We ran r²SCAN+rVV10 on C6H8F12N4Ta2 (space group P21/c, no. 14) and found that its cohesive energy per atom with spin-orbit coupling (SOC) is 5.04 eV atom⁻¹.